Calculated properties

With r²SCAN+rVV10, we obtain for MgZn₃Te₄(102) surface (I4̄2m, #121) (terminated by MgZn₃Te₄ over MgZn₃Te₄, from the bulk band edges) an electron affinity of 3.56 eV. Calculations on alpha-CaZn₂(PO₄)₂(001) surface (terminated by O over Zn, from the bulk band edges) with r²SCAN yield an electron affinity of 3.57 eV. Calculations on B₂AsP(001) surface (I4̄2d, #122) (terminated by half a plane of B over AsP, from the bulk band edges) with r²SCAN yield an electron affinity of 3.68 eV. Calculations on Ba₂InSbSe₅(100) surface (Cmc2₁, #36) (terminated by Ba₂InSbSe₅ over Ba₂InSbSe₅, from the bulk band edges) with r²SCAN+rVV10 yield an electron affinity of 3.48 eV. With HSE06, we obtain for the (001) surface of Gd2V2O7 (C2) (ending in O over V, from the bulk band edges) an electron affinity of 5.41 eV. Calculations on the (01-12) surface of Ca10Al6Ge9 (R-3m) (ending in Al over Ge, from the bulk band edges) with r²SCAN yield an electron affinity of 3.28 eV. With r²SCAN+U, we obtain for Ba₂NiF₆(001) surface (I4/mmm, #139) (terminated by half a plane of Ba over F, from the bulk band edges) an electron affinity of 0.84 eV. Calculations on Sc₂V₃O₈(010) surface (P1̄, #2) (terminated by O over O and ScV, from the bulk band edges) with HSE06 yield an electron affinity of 2.90 eV.